We ran r2SCAN meta-GGA on O on As's site in zinc-blende AlAs in F-43m (charge -1, Cs symmetry, atom: the defect's O, with 3 Al as neighbours) and found that its on-site force constant along the stiffest axis (all other atoms fixed) is 16.1 eV/Å², its self-force constant along the middle principal axis with the rest of the lattice frozen is 8.46 eV/Å² and its on-site force constant along the softest direction (all other atoms fixed) is 4.36 eV/Å².

When a Cl-on-O substitution (Cl_{O}) in monoclinic zirconium(IV) oxide in P2_1/c, No. 14 (charge -1, at a 3-fold site of O, C1 symmetry, atom: the defect's Cl, with 3 Zr and 8 O as neighbours) is calculated with r2SCAN meta-GGA, the on-site force constant along the stiffest axis (all other atoms fixed) is 23.6 eV/Å², the self-force constant along the middle principal axis with the rest of the lattice frozen is 9.47 eV/Å² and the on-site force constant along the softest direction (all other atoms fixed) is 4.46 eV/Å².

We ran r2SCAN meta-GGA on a S-on-As substitution complexed with a N-on-As substitution (S_{As}–N_{As}) in gallium monoarsenide (GaAs) (charge +1, Cs symmetry, atom: the defect's S, with 4 Ga as neighbours) (remark: the cell may be too small) and found that its on-site force constant along the stiffest axis (all other atoms fixed) is 7.10 eV/Å², its self-force constant along the middle principal axis with the rest of the lattice frozen is 6.59 eV/Å² and its on-site force constant along the softest direction (all other atoms fixed) is 4.54 eV/Å².

When an O-on-N substitution complexed with an O-on-N substitution (O_{N}–O_{N}) in h-boron nitride in P6_3/mmc, No. 194 (at the measured lattice, charge -1, C1 symmetry, atom: the defect's O with the longer distance to its nearest B, with 2 B as neighbours) is calculated with r2SCAN meta-GGA, the on-site force constant along the stiffest axis (all other atoms fixed) is 34.2 eV/Å², the self-force constant along the middle principal axis with the rest of the lattice frozen is 26.8 eV/Å² and the on-site force constant along the softest direction (all other atoms fixed) is 8.70 eV/Å².

We ran r2SCAN meta-GGA on a N self-interstitial complexed with a N self-interstitial (N_{i}–N_{i}) in gallium mononitride (GaN) (charge +1, C1 symmetry, atom: one of the defect's two N, with 2 N and 1 Ga as neighbours) and found that its on-site force constant along the stiffest axis (all other atoms fixed) is 56.3 eV/Å², its self-force constant along the middle principal axis with the rest of the lattice frozen is 38.2 eV/Å² and its on-site force constant along the softest direction (all other atoms fixed) is 5.75 eV/Å².

When an interstitial H atom complexed with an interstitial H atom (H_{i}–H_{i}) in alpha-tin(II) oxide in P4/nmm, No. 129 (charge 0, C4v symmetry, atom: one of the defect's two H, with 1 H as neighbours) is calculated with r2SCAN meta-GGA, the on-site force constant along the stiffest axis (all other atoms fixed) is 30.4 eV/Å², the self-force constant along the middle principal axis with the rest of the lattice frozen is 1.04 eV/Å², the on-site force constant along the softest direction (all other atoms fixed) is 1.00 eV/Å² and the E_ZP(H) − E_ZP(D) in the harmonic approximation is 60 meV.

We ran r2SCAN meta-GGA on an O self-interstitial complexed with an O self-interstitial (O_{i}–O_{i}) in hafnium(IV) oxide (HfO2) in Pca2_1, No. 29 (charge +2, at a 3-fold site of O, C1 symmetry, atom: the O with the 2nd shortest nearest-neighbour distance of the defect's 3, with 1 O and 2 Hf as neighbours) and found that its on-site force constant along the stiffest axis (all other atoms fixed) is 28.9 eV/Å², its self-force constant along the middle principal axis with the rest of the lattice frozen is 26.1 eV/Å² and its on-site force constant along the softest direction (all other atoms fixed) is 5.92 eV/Å².

When a Ga vacancy complexed with an O-on-P substitution (V_{Ga}–O_{P}) in gallium monophosphide (GaP) (charge -2, C3v symmetry, atom: the defect's O, with 3 Ga as neighbours) is calculated with r2SCAN meta-GGA (remark: the cell may be too small), the on-site force constant along the stiffest axis (all other atoms fixed) is 10.3 eV/Å², the self-force constant along the middle principal axis with the rest of the lattice frozen is 10.3 eV/Å² and the on-site force constant along the softest direction (all other atoms fixed) is 4.18 eV/Å².

We ran r2SCAN meta-GGA on a P-on-In antisite (P_{In}) in indium monophosphide (InP) (charge 0, C3v symmetry, atom: the defect's P, with 3 P as neighbours) and found that its on-site force constant along the stiffest axis (all other atoms fixed) is 11.2 eV/Å², its self-force constant along the middle principal axis with the rest of the lattice frozen is 11.2 eV/Å² and its on-site force constant along the softest direction (all other atoms fixed) is 5.76 eV/Å².

When a Si-on-Hf antisite complexed with a La-on-Hf substitution (Si_{Hf}–La_{Hf}) in hafnium(IV) silicate (HfSiO4) in I4_1/amd, No. 141 (charge -2, C1 symmetry, atom: the defect's Si, with 3 O as neighbours) is calculated with r2SCAN meta-GGA, the on-site force constant along the stiffest axis (all other atoms fixed) is 25.4 eV/Å², the self-force constant along the middle principal axis with the rest of the lattice frozen is 16.8 eV/Å² and the on-site force constant along the softest direction (all other atoms fixed) is 14.6 eV/Å².

When an interstitial H atom complexed with a Ge vacancy (H_{i}–V_{Ge}) in alpha-quartz germanium(IV) oxide (charge 0, C1 symmetry, atom: the defect's H, with 1 O as neighbours) is calculated with r2SCAN meta-GGA, the on-site force constant along the stiffest axis (all other atoms fixed) is 46.8 eV/Å², the self-force constant along the middle principal axis with the rest of the lattice frozen is 2.74 eV/Å², the on-site force constant along the softest direction (all other atoms fixed) is 0.98 eV/Å² and the E_ZP(H) − E_ZP(D) in the harmonic approximation is 86 meV.

When a P-on-Si substitution complexed with a N-on-O substitution (P_{Si}–N_{O}) in zircon (ZrSiO4) (charge 0, Cs symmetry, atom: the defect's N, with 1 P, 2 Zr and 2 O as neighbours) is calculated with r2SCAN meta-GGA, the on-site force constant along the stiffest axis (all other atoms fixed) is 56.4 eV/Å², the self-force constant along the middle principal axis with the rest of the lattice frozen is 15.9 eV/Å² and the on-site force constant along the softest direction (all other atoms fixed) is 7.16 eV/Å².

When a Si-on-Al substitution complexed with a Mg-on-Al substitution (Si_{Al}–Mg_{Al}) in aluminium nitride (AlN) (charge 0, C1 symmetry, atom: the defect's Si, with 4 N as neighbours) is calculated with r2SCAN meta-GGA, the on-site force constant along the stiffest axis (all other atoms fixed) is 35.6 eV/Å², the self-force constant along the middle principal axis with the rest of the lattice frozen is 30.2 eV/Å² and the on-site force constant along the softest direction (all other atoms fixed) is 28.7 eV/Å².

When a N-on-O substitution complexed with a N-on-O substitution (N_{O}–N_{O}) in corundum (aluminum(III) oxide) (charge +1, C1 symmetry, atom: the other of the defect's two N, with 1 N and 3 Al as neighbours) is calculated with r2SCAN meta-GGA, the on-site force constant along the stiffest axis (all other atoms fixed) is 30.3 eV/Å², the self-force constant along the middle principal axis with the rest of the lattice frozen is 20.8 eV/Å² and the on-site force constant along the softest direction (all other atoms fixed) is 12.4 eV/Å².

When a Cd vacancy complexed with a F-on-Te substitution (V_{Cd}–F_{Te}) in cadmium(II) telluride (CdTe) (charge +1, Cs symmetry, atom: the defect's F, with 2 Cd as neighbours) is calculated with r2SCAN meta-GGA (remark: the structure may be metastable in r2SCAN), the on-site force constant along the stiffest axis (all other atoms fixed) is 8.57 eV/Å², the self-force constant along the middle principal axis with the rest of the lattice frozen is 2.24 eV/Å² and the on-site force constant along the softest direction (all other atoms fixed) is 0.81 eV/Å².

We ran r2SCAN meta-GGA on a S-on-Zn antisite (S_{Zn}) in zinc blende ZnS (charge +2, Cs symmetry, atom: the defect's S, with 2 S as neighbours) (remark: the structure may be metastable in r2SCAN; the ground state's spin is unsure; the defect has a further local mode, which wasn't calculated) and found that its on-site force constant along the stiffest axis (all other atoms fixed) is 18.0 eV/Å², its self-force constant along the middle principal axis with the rest of the lattice frozen is 11.3 eV/Å² and its on-site force constant along the softest direction (all other atoms fixed) is 3.02 eV/Å².

We ran r2SCAN meta-GGA on a S-on-O substitution complexed with a Mg-on-Ga substitution (S_{O}–Mg_{Ga}) in β-gallium sesquioxide in C2/m, No. 12 (charge +3, at a 6-fold site of Ga and a 3-fold site of O, C1 symmetry, atom: the defect's S, with 2 O, 1 Ga and 1 Mg as neighbours) and found that its on-site force constant along the stiffest axis (all other atoms fixed) is 35.6 eV/Å², its self-force constant along the middle principal axis with the rest of the lattice frozen is 31.7 eV/Å² and its on-site force constant along the softest direction (all other atoms fixed) is 18.6 eV/Å².

When a W vacancy complexed with a C-on-S substitution (V_{W}–C_{S}) in 2H-tungsten(IV) sulfide (2H polytype, at the measured lattice, charge 0, C1 symmetry, atom: the defect's C, with 3 S and 2 W as neighbours) is calculated with r2SCAN meta-GGA, the on-site force constant along the stiffest axis (all other atoms fixed) is 25.9 eV/Å², the self-force constant along the middle principal axis with the rest of the lattice frozen is 22.1 eV/Å² and the on-site force constant along the softest direction (all other atoms fixed) is 9.94 eV/Å².

When an interstitial O atom complexed with an interstitial F atom (O_{i}–F_{i}) in zinc blende SiGe in F-43m, No. 216 (an ordered alloy, charge +1, Cs symmetry, atom: the defect's F, with 1 Si and 1 Ge as neighbours) is calculated with r2SCAN meta-GGA, the on-site force constant along the stiffest axis (all other atoms fixed) is 23.2 eV/Å², the self-force constant along the middle principal axis with the rest of the lattice frozen is 4.46 eV/Å² and the on-site force constant along the softest direction (all other atoms fixed) is 1.75 eV/Å².

When an O self-interstitial complexed with a Ti-on-In substitution (O_{i}–Ti_{In}) in c-diindium trioxide (charge -1, C1 symmetry, atom: the defect's O, with 1 Ti, 2 In and 4 O as neighbours) is calculated with r2SCAN meta-GGA, the on-site force constant along the stiffest axis (all other atoms fixed) is 28.5 eV/Å², the self-force constant along the middle principal axis with the rest of the lattice frozen is 16.0 eV/Å² and the on-site force constant along the softest direction (all other atoms fixed) is 3.93 eV/Å².

When an interstitial H atom complexed with an interstitial H atom (H_{i}–H_{i}) in zinc telluride (ZnTe) (charge 0, nearly D2d symmetry, atom: one of the defect's two H, with 1 H as neighbours) is calculated with r2SCAN meta-GGA, the on-site force constant along the stiffest axis (all other atoms fixed) is 33.7 eV/Å², the self-force constant along the middle principal axis with the rest of the lattice frozen is 0.86 eV/Å², the on-site force constant along the softest direction (all other atoms fixed) is 0.44 eV/Å² and the E_ZP(H) − E_ZP(D) in the harmonic approximation is 54 meV.

When a Si-on-Hf substitution complexed with a N-on-O substitution (Si_{Hf}–N_{O}) in hafnium zirconate (HfZrO4) in Pc, No. 7 (polar orthorhombic phase, Hf and Zr in alternate (001) planes, charge +3, at a 3-fold site of O, C1 symmetry, atom: the defect's Si, with 4 O and 1 N as neighbours) is calculated with r2SCAN meta-GGA, the on-site force constant along the stiffest axis (all other atoms fixed) is 40.9 eV/Å², the self-force constant along the middle principal axis with the rest of the lattice frozen is 31.1 eV/Å² and the on-site force constant along the softest direction (all other atoms fixed) is 22.4 eV/Å².

We ran r2SCAN meta-GGA on F on C's site next to N on C's site in 4H-SiC in P63mc (4H polytype, charge -1, C1 symmetry, atom: the defect's F, with 2 Si as neighbours) and found that its on-site force constant along the stiffest axis (all other atoms fixed) is 28.0 eV/Å², its self-force constant along the middle principal axis with the rest of the lattice frozen is 10.8 eV/Å² and its on-site force constant along the softest direction (all other atoms fixed) is 4.55 eV/Å².

We ran r2SCAN meta-GGA on N on Ge's site next to interstitial O in diamond-cubic Ge in Fd-3m (at the measured lattice, charge -1, C1 symmetry, atom: the defect's O, with 2 Ge as neighbours) and found that its on-site force constant along the stiffest axis (all other atoms fixed) is 37.0 eV/Å², its self-force constant along the middle principal axis with the rest of the lattice frozen is 7.20 eV/Å² and its on-site force constant along the softest direction (all other atoms fixed) is 1.03 eV/Å².